Relaxed structures from a DFT study of interstitial He at the C core of the basal 90° Shockley partial in SiC (P63mc)

They can include metastable forms and reference structures, such as a clean host or a free molecule. Learned potentials proposed many of the starting structures, and made any amorphous part.

The defect in the dipole's cell (C448HeSi448, charge -2), relaxed in r2SCAN:
897
Lattice="19.5304 -20.1947 -1.4829 17.7455 20.1947 1.5496 0 0 12.3107" pbc="T T T"
Si 5.339 -2.238 -0.06
C 19.101 -17.971 0.009
Si 20.892 -17.345 0.004
C 20.981 -15.45 0.017
C 15.69 -15.426 0.021
Si 17.459 -14.806 0.021
Si 22.77 -14.822 0.019
C 17.5 -12.912 0.028
C 22.814 -12.917 0.032
Si 15.735 -12.285 0.029
Si 21.04 -12.285 0.031
Si 26.383 -12.302 0.048
C 10.429 -10.417 0.031
C 15.739 -10.405 0.036
C 21.053 -10.391 0.038
C 26.398 -10.388 0.048
Si 13.965 -9.792 0.037
Si 19.274 -9.763 0.038
Si 24.619 -9.738 0.043
C 8.652 -7.946 0.016
C 13.949 -7.914 0.046
C 19.255 -7.868 0.044
C 24.618 -7.825 0.046
Si 10.425 -7.36 0.045
Si 15.707 -7.278 0.045
Si 21.027 -7.229 0.045
Si 26.402 -7.163 0.048
C 20.974 -5.341 0.05
C 31.817 -5.317 0.045
C 26.387 -5.248 0.05
Si 6.953 -4.816 -0.002
Si 28.183 -4.551 0.044
C 7.036 -2.927 -0.03
C 33.744 -2.814 0.033
C 28.173 -2.585 0.036
Si 31.971 -2.143 0.031
C 29.974 -7.82 0.051
C 10.431 -5.51 0.072
C 15.665 -5.4 0.052
Si 12.183 -4.885 0.05
Si 17.411 -4.742 0.051
Si 22.744 -4.686 0.05
C 12.194 -3.053 0.057
C 17.309 -2.851 0.055
C 22.62 -2.798 0.054
Si 15.528 -2.245 0.06
Si 20.801 -2.186 0.054
Si 26.21 -2.049 0.055
C 15.335 -0.356 0.057
C 20.561 -0.305 0.057
C 25.778 -0.222 0.08
Si 18.771 0.317 0.058
Si 10.514 -2.389 0.196
C 11.023 -0.555 0.673
C 12.563 -0.529 1.406
C 8.093 -0.416 1.375
Si 4.716 0.299 1.417
Si 7.776 -7.335 1.549
C 7.796 -5.47 1.54
C 4.437 -2.868 1.485
Si 7.903 -2.313 1.502
Si 2.708 -2.213 1.487
C 2.907 -0.316 1.454
C 29.663 -0.184 1.535
C 4.914 2.189 1.47
Si 6.743 2.784 1.478
C 6.804 4.69 1.513
C 12.203 9.776 1.547
Si 10.428 10.446 1.541
Si 15.775 10.404 1.549
C 15.802 12.306 1.538
C 21.108 12.29 1.544
Si 17.586 12.93 1.538
Si 22.882 12.899 1.548
Si 12.243 12.98 1.535
C 17.649 14.822 1.527
C 22.925 14.782 1.535
Si 14.1 15.487 1.526
Si 19.437 15.452 1.524
C 19.557 17.349 1.504
Si 17.81 17.995 1.507
Si 18.239 -17.336 1.551
C 23.648 -15.466 1.557
C 18.328 -15.443 1.558
Si 14.828 -14.784 1.561
Si 20.106 -14.813 1.558
C 14.857 -12.898 1.567
C 20.152 -12.914 1.568
C 25.484 -12.935 1.584
Si 13.088 -12.282 1.568
Si 18.382 -12.287 1.568
Si 23.709 -12.287 1.575
C 13.088 -10.412 1.574
C 18.391 -10.399 1.575
C 23.725 -10.384 1.58
Si 11.313 -9.812 1.573
Si 16.616 -9.775 1.577
Si 21.943 -9.751 1.578
Si 27.29 -9.735 1.589
C 11.306 -7.948 1.583
C 16.595 -7.886 1.586
C 21.931 -7.85 1.583
C 27.298 -7.811 1.587
Si 13.064 -7.318 1.593
Si 18.358 -7.25 1.585
Si 23.71 -7.201 1.585
Si 29.081 -7.156 1.589
C 13.04 -5.45 1.61
C 18.304 -5.364 1.592
C 23.668 -5.308 1.588
C 29.096 -5.228 1.584
Si 9.556 -4.877 1.598
Si 14.781 -4.79 1.596
Si 20.063 -4.715 1.59
Si 30.927 -4.65 1.582
Si 25.45 -4.631 1.59
C 9.582 -3.018 1.648
C 14.71 -2.91 1.602
C 19.941 -2.825 1.595
C 31.009 -2.758 1.574
C 25.346 -2.743 1.594
Si 12.944 -2.356 1.585
Si 18.14 -2.209 1.599
Si 34.671 -2.185 1.569
Si 23.488 -2.145 1.594
Si 29.213 -2.021 1.568
C 17.919 -0.325 1.603
C 23.181 -0.277 1.6
C 34.89 -0.293 1.558
Si 16.116 0.294 1.604
Si 21.405 0.336 1.596
Si 36.68 0.331 1.552
Si 31.42 0.38 1.553
Si 26.642 0.512 1.627
C 10.3 2.099 1.622
C 15.93 2.188 1.593
C 21.238 2.23 1.586
C 31.59 2.274 1.563
C 26.423 2.384 1.585
Si 12.226 2.702 1.581
Si 17.695 2.83 1.586
Si 22.985 2.871 1.585
Si 33.354 2.877 1.564
Si 28.161 3.003 1.566
C 12.195 4.631 1.569
C 17.605 4.72 1.575
C 22.915 4.762 1.577
C 28.176 4.865 1.57
Si 8.609 5.304 1.557
Si 13.995 5.306 1.571
Si 19.374 5.361 1.574
Si 24.665 5.422 1.577
Si 29.943 5.44 1.572
C 8.628 7.231 1.55
C 13.978 7.222 1.56
C 19.334 7.257 1.566
C 24.641 7.3 1.573
C 29.953 7.316 1.577
Si 12.196 7.862 1.556
Si 17.554 7.874 1.562
Si 22.87 7.894 1.569
Si 28.177 7.913 1.576
C 17.549 9.767 1.553
C 22.859 9.772 1.562
Si 21.093 10.399 1.555
Si 26.399 10.381 1.57
Si 9.798 0.212 1.801
Si 7.259 0.232 2.917
C 7.011 -2.962 3.027
Si 5.313 -2.255 3.026
C 5.483 -0.354 2.977
Si 2.055 0.321 3.01
He 11.404 0.842 3.035
C 7.595 2.125 3.041
C 2.23 2.213 3.024
Si 4.036 2.832 3.02
C 19.101 -17.971 3.089
Si 20.891 -17.345 3.085
C 20.98 -15.45 3.096
C 15.69 -15.426 3.098
Si 17.458 -14.806 3.098
Si 22.769 -14.822 3.099
C 17.5 -12.911 3.106
C 22.813 -12.917 3.111
Si 15.734 -12.284 3.107
Si 21.039 -12.285 3.109
Si 26.382 -12.301 3.129
C 10.428 -10.417 3.109
C 15.738 -10.404 3.114
C 21.053 -10.391 3.115
C 26.398 -10.387 3.126
Si 13.964 -9.791 3.117
Si 19.274 -9.763 3.116
Si 24.619 -9.737 3.121
C 8.651 -7.943 3.092
C 13.948 -7.913 3.129
C 19.255 -7.868 3.122
C 24.618 -7.825 3.123
C 29.974 -7.82 3.129
Si 10.422 -7.346 3.116
Si 15.705 -7.274 3.128
Si 21.027 -7.229 3.123
Si 26.403 -7.163 3.126
C 10.413 -5.487 3.137
C 15.658 -5.394 3.14
C 20.973 -5.341 3.128
C 31.817 -5.318 3.122
C 26.388 -5.248 3.127
Si 6.94 -4.836 3.065
Si 12.143 -4.815 3.14
Si 17.403 -4.738 3.132
Si 22.744 -4.686 3.128
Si 28.184 -4.551 3.121
C 17.286 -2.845 3.137
C 22.619 -2.798 3.132
C 33.745 -2.814 3.111
C 28.174 -2.585 3.114
Si 15.491 -2.243 3.142
Si 20.799 -2.185 3.133
Si 31.972 -2.143 3.109
Si 26.211 -2.049 3.133
C 15.195 -0.363 3.115
C 20.556 -0.304 3.135
C 32.261 -0.263 3.094
Si 13.336 0.216 3.103
Si 18.763 0.318 3.135
Si 34.04 0.345 3.098
Si 24.024 0.361 3.14
Si 28.796 0.531 3.065
C 13.208 2.131 3.119
C 18.594 2.211 3.126
C 34.208 2.238 3.102
C 23.854 2.259 3.125
C 29.006 2.399 3.101
Si 14.989 2.795 3.118
Si 20.351 2.848 3.123
Si 30.758 2.931 3.103
Si 25.57 2.95 3.123
C 9.493 4.649 3.125
C 14.914 4.691 3.11
C 20.268 4.738 3.114
C 25.542 4.826 3.116
C 30.812 4.814 3.109
Si 5.918 5.345 3.055
Si 11.299 5.285 3.11
Si 16.695 5.342 3.109
Si 22.029 5.379 3.114
Si 27.299 5.455 3.111
C 11.302 7.213 3.095
C 16.662 7.243 3.101
C 21.992 7.269 3.107
C 27.292 7.324 3.114
Si 9.524 7.872 3.09
Si 14.876 7.863 3.096
Si 20.218 7.881 3.103
Si 25.519 7.908 3.112
C 9.535 9.793 3.08
C 14.878 9.765 3.087
C 20.208 9.768 3.094
C 25.512 9.776 3.109
Si 13.103 10.416 3.084
Si 18.439 10.401 3.09
Si 23.742 10.391 3.1
C 13.128 12.326 3.075
C 18.461 12.298 3.079
C 23.748 12.27 3.09
Si 14.92 12.944 3.075
Si 20.238 12.92 3.08
C 14.98 14.838 3.066
C 20.294 14.809 3.067
Si 22.074 15.429 3.066
Si 16.78 15.464 3.064
C 16.901 17.361 3.051
C 12.085 -2.914 3.151
Si 10.306 -2.358 3.238
C 25.781 -0.222 3.157
Si 9.455 2.73 3.158
C 9.696 -0.539 3.593
C 8.194 -0.561 4.283
Si 4.687 0.3 4.532
Si 18.238 -17.335 4.629
C 23.646 -15.463 4.639
C 18.327 -15.442 4.636
Si 14.827 -14.784 4.638
Si 20.104 -14.812 4.636
C 14.856 -12.897 4.644
C 20.151 -12.913 4.645
Si 13.087 -12.281 4.645
Si 18.381 -12.287 4.646
Si 11.312 -9.807 4.649
Si 7.771 -7.342 4.627
C 7.784 -5.482 4.618
C 4.431 -2.878 4.573
Si 7.862 -2.394 4.574
Si 2.704 -2.215 4.574
Si 34.672 -2.186 4.648
Si 29.213 -2.021 4.645
C 2.889 -0.318 4.556
C 34.89 -0.293 4.638
C 29.663 -0.184 4.612
Si 36.68 0.331 4.634
Si 31.421 0.38 4.631
C 4.902 2.192 4.564
C 31.59 2.274 4.641
Si 6.732 2.791 4.578
Si 33.354 2.877 4.642
Si 28.161 3.003 4.644
C 6.799 4.695 4.601
C 17.601 4.72 4.65
C 28.176 4.865 4.648
Si 8.607 5.307 4.65
Si 14.009 5.322 4.648
Si 19.372 5.36 4.65
Si 29.943 5.44 4.649
C 8.628 7.232 4.634
C 13.984 7.232 4.638
C 19.333 7.256 4.642
Si 12.198 7.862 4.633
Si 17.554 7.874 4.638
Si 22.87 7.893 4.645
C 12.204 9.776 4.623
C 17.549 9.767 4.629
C 22.858 9.77 4.638
Si 10.428 10.446 4.619
Si 15.774 10.404 4.624
Si 21.091 10.397 4.632
Si 26.399 10.383 4.647
C 15.801 12.305 4.615
C 21.104 12.286 4.621
Si 17.585 12.93 4.615
Si 22.876 12.893 4.625
Si 12.243 12.98 4.612
C 17.648 14.822 4.605
C 22.914 14.772 4.612
Si 14.101 15.487 4.604
Si 19.437 15.451 4.603
C 19.556 17.349 4.584
Si 17.809 17.994 4.587
C 18.002 19.89 4.573
C 25.483 -12.934 4.664
Si 23.708 -12.286 4.654
C 13.086 -10.41 4.652
C 18.39 -10.398 4.653
C 23.725 -10.383 4.658
Si 16.615 -9.774 4.655
Si 21.943 -9.75 4.656
Si 27.291 -9.735 4.667
C 11.302 -7.939 4.656
C 16.595 -7.885 4.664
C 21.931 -7.85 4.66
C 27.298 -7.811 4.665
Si 13.057 -7.302 4.662
Si 18.358 -7.248 4.662
Si 23.711 -7.201 4.662
Si 29.081 -7.155 4.666
C 13.022 -5.424 4.676
C 18.303 -5.362 4.669
C 23.669 -5.308 4.666
C 29.096 -5.227 4.662
Si 9.547 -4.901 4.686
Si 14.759 -4.762 4.675
Si 20.061 -4.714 4.667
Si 30.928 -4.65 4.66
Si 25.45 -4.631 4.667
C 14.652 -2.869 4.684
C 19.934 -2.822 4.67
C 31.009 -2.758 4.651
C 25.347 -2.743 4.671
Si 12.863 -2.267 4.709
Si 18.129 -2.206 4.672
Si 23.489 -2.145 4.67
C 12.527 -0.392 4.743
C 17.888 -0.321 4.664
C 23.183 -0.276 4.676
Si 16.064 0.295 4.665
Si 21.406 0.337 4.669
Si 26.642 0.513 4.706
C 10.47 2.101 4.728
C 15.913 2.189 4.659
C 21.238 2.231 4.662
C 26.423 2.384 4.663
Si 12.282 2.756 4.679
Si 17.685 2.828 4.658
Si 22.985 2.872 4.662
C 12.223 4.661 4.65
C 22.915 4.762 4.654
Si 24.665 5.422 4.654
C 24.641 7.3 4.65
C 29.952 7.316 4.655
Si 28.177 7.914 4.654
C 9.554 -3.066 4.754
Si 10.628 0.193 4.983
Si 7.455 0.21 5.91
C 5.593 -0.356 6.02
C 7.007 -2.981 6.126
Si 5.327 -2.253 6.103
Si 2.051 0.322 6.1
Si 28.796 0.53 6.141
C 7.661 2.114 6.092
C 2.227 2.215 6.108
Si 4.034 2.835 6.105
Si 5.917 5.347 6.138
C 14.98 14.838 6.144
C 20.292 14.806 6.146
Si 22.071 15.421 6.147
Si 16.78 15.464 6.143
C 16.901 17.36 6.131
C 19.098 -17.97 6.167
Si 20.887 -17.342 6.163
C 15.689 -15.426 6.176
C 20.978 -15.448 6.174
Si 17.457 -14.805 6.176
Si 22.766 -14.819 6.177
C 17.499 -12.91 6.183
C 22.811 -12.915 6.189
Si 15.733 -12.283 6.184
Si 21.038 -12.284 6.186
Si 26.385 -12.302 6.205
C 10.429 -10.415 6.186
C 15.736 -10.403 6.191
C 21.053 -10.39 6.193
C 26.399 -10.388 6.204
Si 13.962 -9.787 6.191
Si 19.274 -9.763 6.193
Si 24.62 -9.738 6.198
C 8.65 -7.946 6.171
C 13.944 -7.906 6.198
C 19.256 -7.868 6.199
C 24.619 -7.825 6.201
C 29.974 -7.819 6.207
Si 10.422 -7.353 6.198
Si 15.702 -7.268 6.201
Si 21.028 -7.229 6.199
Si 26.403 -7.162 6.204
C 10.415 -5.5 6.222
C 15.652 -5.384 6.209
C 20.974 -5.34 6.203
C 31.817 -5.317 6.2
C 26.388 -5.248 6.205
Si 6.938 -4.851 6.152
Si 12.145 -4.821 6.223
Si 17.4 -4.734 6.207
Si 22.744 -4.685 6.205
Si 28.184 -4.551 6.199
C 17.281 -2.841 6.211
C 22.619 -2.797 6.207
C 33.745 -2.814 6.189
C 28.174 -2.585 6.191
Si 15.487 -2.228 6.22
Si 20.799 -2.184 6.205
Si 31.971 -2.143 6.187
Si 26.211 -2.049 6.21
C 15.239 -0.343 6.224
C 20.554 -0.303 6.203
C 32.26 -0.263 6.172
C 25.78 -0.222 6.235
Si 18.759 0.319 6.198
Si 34.039 0.345 6.176
Si 24.023 0.361 6.216
C 13.23 2.163 6.221
C 18.592 2.213 6.197
C 34.207 2.238 6.18
C 23.854 2.259 6.202
C 29.006 2.398 6.179
Si 9.525 2.703 6.23
Si 15.008 2.809 6.204
Si 20.35 2.849 6.197
Si 30.758 2.931 6.181
Si 25.57 2.951 6.201
C 9.515 4.635 6.198
C 14.926 4.703 6.189
C 20.268 4.738 6.19
C 25.541 4.826 6.194
C 30.812 4.814 6.187
Si 11.312 5.295 6.189
Si 16.703 5.348 6.188
Si 22.029 5.379 6.191
Si 27.299 5.455 6.189
C 11.305 7.219 6.174
C 16.666 7.248 6.179
C 21.992 7.269 6.185
C 27.292 7.324 6.192
Si 9.526 7.875 6.17
Si 14.881 7.869 6.175
Si 20.218 7.881 6.18
Si 25.519 7.908 6.189
C 9.536 9.795 6.159
C 14.88 9.769 6.165
C 20.207 9.767 6.172
C 25.512 9.776 6.186
Si 13.103 10.417 6.161
Si 18.438 10.401 6.167
Si 23.74 10.387 6.177
C 13.128 12.327 6.153
C 18.459 12.297 6.156
C 23.743 12.264 6.167
Si 14.92 12.944 6.153
Si 20.236 12.917 6.158
C 12.086 -2.936 6.252
Si 10.322 -2.401 6.326
Si 13.409 0.269 6.253
C 9.885 -0.567 6.654
C 8.306 -0.548 7.336
Si 7.898 -2.384 7.645
C 2.929 -0.316 7.624
Si 4.755 0.297 7.586
C 4.928 2.19 7.632
Si 6.768 2.775 7.637
Si 18.236 -17.334 7.707
C 23.648 -15.463 7.711
C 18.326 -15.441 7.713
Si 14.827 -14.784 7.716
Si 20.103 -14.811 7.714
C 14.856 -12.898 7.722
C 20.15 -12.912 7.723
C 25.483 -12.935 7.737
Si 13.087 -12.281 7.722
Si 18.381 -12.286 7.724
Si 23.708 -12.286 7.73
C 13.087 -10.411 7.727
C 18.39 -10.398 7.73
C 23.725 -10.383 7.735
Si 11.313 -9.809 7.728
Si 16.615 -9.773 7.73
Si 21.943 -9.75 7.733
Si 27.291 -9.734 7.744
C 11.304 -7.942 7.737
C 16.595 -7.884 7.736
C 21.931 -7.85 7.738
C 27.298 -7.81 7.743
Si 7.772 -7.345 7.707
Si 13.06 -7.307 7.739
Si 18.359 -7.248 7.737
Si 23.711 -7.201 7.74
Si 29.081 -7.155 7.744
C 7.788 -5.486 7.702
C 18.305 -5.362 7.741
C 23.669 -5.308 7.743
C 29.096 -5.227 7.739
Si 20.064 -4.714 7.742
Si 25.45 -4.631 7.744
Si 30.927 -4.65 7.738
C 4.444 -2.872 7.653
C 19.942 -2.824 7.744
C 31.008 -2.758 7.729
C 25.346 -2.743 7.748
Si 2.716 -2.213 7.651
Si 18.141 -2.205 7.744
Si 34.671 -2.185 7.726
Si 23.488 -2.145 7.747
Si 29.212 -2.021 7.723
C 17.926 -0.321 7.739
C 34.887 -0.293 7.717
C 29.661 -0.184 7.689
Si 16.128 0.303 7.742
Si 21.404 0.337 7.743
Si 36.676 0.332 7.714
Si 31.419 0.38 7.709
C 15.934 2.198 7.741
C 21.236 2.231 7.738
C 31.59 2.274 7.718
C 26.423 2.384 7.74
Si 17.698 2.835 7.737
Si 22.984 2.872 7.739
Si 33.353 2.877 7.72
Si 28.161 3.003 7.722
C 6.812 4.685 7.671
C 12.232 4.672 7.732
C 17.609 4.725 7.728
C 22.914 4.762 7.731
C 28.175 4.865 7.725
Si 8.62 5.295 7.722
Si 14.017 5.33 7.727
Si 19.377 5.363 7.728
Si 24.665 5.422 7.732
Si 29.943 5.44 7.727
C 8.632 7.227 7.709
C 13.988 7.238 7.716
C 19.336 7.258 7.721
C 24.641 7.3 7.728
C 29.952 7.316 7.732
Si 12.201 7.866 7.712
Si 17.557 7.877 7.716
Si 22.87 7.892 7.723
Si 28.177 7.915 7.731
C 12.205 9.779 7.701
C 17.55 9.769 7.707
C 22.857 9.769 7.717
Si 10.429 10.449 7.696
Si 15.775 10.406 7.703
Si 21.09 10.396 7.71
Si 26.398 10.381 7.725
C 15.801 12.307 7.694
C 21.102 12.284 7.7
Si 17.585 12.93 7.694
Si 22.874 12.887 7.704
Si 12.243 12.981 7.69
C 17.648 14.822 7.684
C 22.912 14.764 7.692
Si 14.101 15.487 7.682
Si 19.437 15.45 7.683
C 19.556 17.347 7.668
Si 17.809 17.994 7.669
C 17.999 19.89 7.659
C 13.03 -5.433 7.753
Si 9.553 -4.908 7.772
Si 14.765 -4.763 7.751
C 9.571 -3.075 7.85
C 14.667 -2.87 7.763
Si 12.885 -2.268 7.79
C 12.597 -0.382 7.836
C 23.181 -0.277 7.751
Si 26.64 0.512 7.785
C 10.509 2.091 7.807
Si 12.304 2.769 7.763
Si 10.733 0.197 8.073
Si 7.52 0.216 8.999
C 5.638 -0.353 9.096
C 19.1 -17.97 9.242
Si 20.891 -17.343 9.236
C 20.979 -15.448 9.249
Si 6.951 -4.836 9.232
C 7.039 -2.958 9.209
Si 5.349 -2.246 9.18
C 32.258 -0.263 9.25
Si 2.066 0.323 9.165
Si 28.794 0.53 9.22
C 7.685 2.114 9.166
C 2.232 2.216 9.178
Si 4.041 2.834 9.17
Si 5.919 5.345 9.206
Si 9.527 7.877 9.244
C 9.537 9.797 9.235
C 14.881 9.77 9.244
Si 13.104 10.419 9.239
Si 18.438 10.402 9.246
C 13.128 12.328 9.231
C 18.46 12.298 9.235
C 23.744 12.264 9.246
Si 14.92 12.944 9.231
Si 20.237 12.918 9.236
C 14.98 14.838 9.222
C 20.295 14.808 9.225
Si 22.076 15.425 9.226
Si 16.78 15.464 9.221
C 16.9 17.36 9.209
C 15.689 -15.426 9.254
Si 17.458 -14.806 9.254
Si 22.768 -14.821 9.252
C 17.5 -12.911 9.261
C 22.813 -12.916 9.265
Si 15.735 -12.285 9.262
Si 21.039 -12.284 9.264
Si 26.383 -12.3 9.28
C 10.429 -10.417 9.264
C 15.739 -10.405 9.267
C 21.053 -10.39 9.27
C 26.398 -10.387 9.28
Si 13.966 -9.793 9.266
Si 19.274 -9.763 9.27
Si 24.619 -9.737 9.276
C 8.652 -7.944 9.251
C 13.951 -7.918 9.271
C 19.255 -7.868 9.275
C 24.618 -7.824 9.279
C 29.974 -7.819 9.285
Si 10.425 -7.353 9.28
Si 15.706 -7.273 9.275
Si 21.027 -7.229 9.277
Si 26.403 -7.162 9.281
C 10.422 -5.498 9.308
C 15.663 -5.391 9.281
C 20.974 -5.341 9.28
C 31.817 -5.317 9.278
C 26.387 -5.248 9.282
Si 12.157 -4.833 9.298
Si 17.409 -4.737 9.282
Si 22.745 -4.686 9.282
Si 28.183 -4.551 9.277
C 12.112 -2.948 9.325
C 17.303 -2.846 9.284
C 22.621 -2.798 9.285
C 33.743 -2.814 9.267
C 28.173 -2.585 9.269
Si 15.52 -2.23 9.288
Si 20.803 -2.185 9.283
Si 31.97 -2.143 9.265
Si 26.21 -2.049 9.288
C 15.315 -0.342 9.285
C 20.564 -0.304 9.283
C 25.777 -0.222 9.312
Si 13.516 0.273 9.301
Si 18.777 0.319 9.279
Si 34.036 0.346 9.254
Si 24.02 0.361 9.294
C 13.256 2.167 9.298
C 18.597 2.213 9.278
C 34.206 2.238 9.258
C 23.852 2.259 9.279
C 29.005 2.398 9.257
Si 9.554 2.69 9.311
Si 15.025 2.818 9.284
Si 20.353 2.85 9.277
Si 30.758 2.931 9.258
Si 25.569 2.95 9.278
C 9.524 4.63 9.274
C 14.934 4.71 9.268
C 20.269 4.739 9.269
C 25.541 4.826 9.271
C 30.812 4.813 9.265
Si 11.317 5.3 9.267
Si 16.709 5.352 9.266
Si 22.03 5.379 9.27
Si 27.299 5.455 9.266
C 11.306 7.223 9.252
C 16.669 7.251 9.257
C 21.993 7.27 9.264
C 27.292 7.324 9.269
Si 14.883 7.872 9.253
Si 20.219 7.882 9.259
Si 25.519 7.908 9.267
C 20.208 9.768 9.251
C 25.512 9.776 9.264
Si 23.74 10.387 9.256
Si 10.357 -2.395 9.417
C 9.974 -0.556 9.804
C 8.372 -0.524 10.454
Si 4.755 0.3 10.649
C 4.447 -2.868 10.723
Si 7.935 -2.358 10.738
Si 2.717 -2.211 10.722
C 2.931 -0.315 10.692
C 4.924 2.193 10.698
Si 6.757 2.783 10.698
C 6.808 4.691 10.739
C 19.559 17.349 10.742
Si 17.812 17.995 10.744
C 18.008 19.891 10.73
Si 18.238 -17.335 10.783
C 23.65 -15.465 10.787
C 18.328 -15.442 10.791
Si 14.828 -14.784 10.794
Si 20.105 -14.812 10.791
C 14.857 -12.898 10.8
C 20.151 -12.913 10.801
C 25.484 -12.936 10.814
Si 13.089 -12.282 10.8
Si 18.382 -12.287 10.801
Si 23.709 -12.287 10.807
C 13.089 -10.412 10.805
C 18.391 -10.399 10.808
C 23.725 -10.384 10.813
Si 11.314 -9.813 10.805
Si 16.616 -9.775 10.808
Si 21.943 -9.751 10.811
Si 27.29 -9.735 10.821
C 11.307 -7.949 10.815
C 16.596 -7.887 10.814
C 21.931 -7.85 10.816
C 27.298 -7.811 10.82
Si 7.777 -7.333 10.786
Si 13.069 -7.325 10.811
Si 18.359 -7.25 10.815
Si 23.71 -7.201 10.818
Si 29.081 -7.156 10.822
C 7.8 -5.466 10.783
C 13.049 -5.463 10.816
C 18.307 -5.364 10.82
C 23.668 -5.308 10.821
C 29.096 -5.227 10.817
Si 14.781 -4.78 10.824
Si 20.066 -4.716 10.821
Si 30.927 -4.65 10.816
Si 25.45 -4.631 10.823
C 14.71 -2.889 10.828
C 19.947 -2.825 10.823
C 31.008 -2.758 10.807
C 25.346 -2.743 10.827
Si 12.946 -2.301 10.845
Si 18.15 -2.209 10.824
Si 34.671 -2.185 10.802
Si 23.488 -2.146 10.826
Si 29.212 -2.021 10.801
C 12.762 -0.407 10.824
C 17.942 -0.323 10.822
C 23.181 -0.277 10.832
C 34.889 -0.293 10.791
C 29.661 -0.184 10.768
Si 16.152 0.3 10.822
Si 21.405 0.336 10.826
Si 36.679 0.332 10.786
Si 31.418 0.38 10.787
C 15.936 2.194 10.826
C 21.237 2.23 10.818
C 31.589 2.274 10.796
C 26.422 2.384 10.818
Si 12.317 2.775 10.838
Si 17.7 2.834 10.819
Si 22.984 2.871 10.818
Si 33.353 2.877 10.798
Si 28.16 3.003 10.799
C 12.237 4.676 10.809
C 17.609 4.724 10.808
C 22.915 4.762 10.81
C 28.175 4.865 10.803
Si 8.613 5.308 10.785
Si 14.019 5.331 10.805
Si 19.377 5.363 10.808
Si 24.665 5.422 10.81
Si 29.943 5.44 10.804
C 8.629 7.234 10.78
C 13.989 7.238 10.793
C 19.336 7.258 10.799
C 24.641 7.3 10.806
C 29.952 7.316 10.81
Si 12.201 7.867 10.79
Si 17.556 7.877 10.796
Si 22.87 7.893 10.802
Si 28.177 7.914 10.809
C 12.205 9.779 10.779
C 17.55 9.769 10.787
C 22.858 9.77 10.796
Si 10.429 10.448 10.774
Si 15.775 10.405 10.783
Si 21.092 10.398 10.789
Si 26.399 10.382 10.805
C 15.802 12.306 10.772
C 21.106 12.287 10.778
Si 17.586 12.93 10.772
Si 22.879 12.894 10.782
Si 12.243 12.98 10.768
C 17.649 14.822 10.762
C 22.922 14.774 10.771
Si 14.1 15.487 10.759
Si 19.438 15.452 10.76
Si 9.57 -4.889 10.861
Si 26.639 0.512 10.861
C 10.536 2.085 10.901
C 9.615 -3.041 10.956
Si 11.004 0.193 11.148
Si 7.481 0.245 12.096
C 5.609 -0.346 12.165
Si 2.059 0.323 12.234
C 7.65 2.14 12.228
Si 4.04 2.832 12.244
C 32.26 -0.263 12.327
Si 13.549 0.237 12.346
Si 34.039 0.345 12.33
Si 28.795 0.53 12.299
C 2.232 2.215 12.253
C 34.207 2.238 12.335
C 29.006 2.398 12.335
Si 30.758 2.931 12.336
C 9.505 4.656 12.33
C 14.924 4.699 12.347
C 20.269 4.738 12.348
C 25.541 4.826 12.349
C 30.812 4.814 12.342
Si 5.92 5.344 12.281
Si 11.304 5.296 12.338
Si 16.702 5.347 12.346
Si 22.03 5.379 12.348
Si 27.299 5.455 12.344
C 11.304 7.22 12.329
C 16.665 7.247 12.335
C 21.993 7.27 12.341
C 27.292 7.324 12.347
Si 9.525 7.875 12.32
Si 14.878 7.866 12.333
Si 20.219 7.882 12.337
Si 25.519 7.908 12.345
C 9.535 9.795 12.313
C 14.879 9.767 12.323
C 20.208 9.769 12.329
C 25.512 9.775 12.342
Si 13.103 10.417 12.318
Si 18.439 10.402 12.324
Si 23.743 10.391 12.334
C 13.128 12.327 12.309
C 18.462 12.299 12.313
C 23.749 12.271 12.324
Si 14.92 12.944 12.309
Si 20.239 12.92 12.314
C 14.98 14.838 12.3
C 20.297 14.81 12.301
Si 22.078 15.43 12.301
Si 16.78 15.464 12.297
C 16.9 17.36 12.284
Si 24.021 0.361 12.373
C 13.239 2.133 12.376
C 18.597 2.211 12.36
C 23.853 2.259 12.358
Si 9.496 2.736 12.35
Si 15.012 2.806 12.367
Si 20.353 2.848 12.357
Si 25.569 2.95 12.356
C 18.005 19.891 13.803
